Simulation summary

When Ge_{C} in Sc2C3N6 (R-3c) (1 in 12) is calculated with BEEF-vdW (remark: doubtful: it includes the strain energy of another functional's geometry), the substitution energy E_sub is 2.95 eV.
When Co_{B} in wurtzite BP (P63mc) (1 in 24) is calculated with DFT (LDA) (remark: doubtful: it includes the strain energy of another functional's geometry), the substitution energy E_sub is 2.50 eV.
When Fe_{V} (site 4 of 4) in RuV15 (Pm-3m) (1 in 30) is calculated with MACE-MPA-0 (machine-learned potential), the substitution energy E_sub is -0.26 eV.
When O substituting for S in Cu3NbS2Te2 (Cmm2) (1 in 8) is calculated with DFT (PBEsol), the substitution energy E_sub is -0.71 eV.
We ran DFT (PBEsol) on Rh_{Au} in Au2Ti (I4/mmm) (1 in 18) and found that its substitution energy E_sub is -0.71 eV.
We ran MS1 on N substituting for O (4-fold site) in NaBa2Ta3O9 (P-3m1) (1 in 18) (remark: doubtful: it includes the strain energy of another functional's geometry) and found that its substitution energy E_sub is 2.50 eV.
We ran BLYP on P_{O} in LiH2OCl (Pmma) (1 in 8) (remark: doubtful: it includes the strain energy of another functional's geometry) and found that its substitution energy E_sub is 5.19 eV.
When Sb_{Te} in Pb3S2Te (P-1) (1 in 4) is calculated with DFT (PBEsol) (remark: doubtful), the substitution energy E_sub is 1.29 eV.
When In substituting for Po in Rb2PoBr6 (Fm-3m) (1 in 4) is calculated with DFT (LDA) (remark: doubtful: it includes the strain energy of another functional's geometry), the substitution energy E_sub is -0.64 eV.
When Si_{Al} (site 3 of 3) in ordered Ga0.5Al0.5As (P3m1) (1 in 9) is calculated with PET-OMat-S (machine-learned potential), the substitution energy E_sub is 1.42 eV.
We ran hybrid DFT (HSE06) on W substituting for Al (6-fold site) in delta-Pd2Al3 (P-3m1) (1 in 18) and found that its substitution energy E_sub is 4.85 eV.
When Al_{Sn} (12-fold site) in Sn3Y2Sb (I41/amd) (1 in 12) is calculated with MACE-MPA-0 (machine-learned potential), the substitution energy E_sub is 0.60 eV.